Calculated properties

DFT-r2SCAN gives a pair made of a native O interstitial and substitutional Mo on the In site in cubic indium oxide (C1 geometry, q = 0) an oxygen–molybdenum bond distance in the defect center of 1.817 Å and a total spin magnetic moment of 1 μB.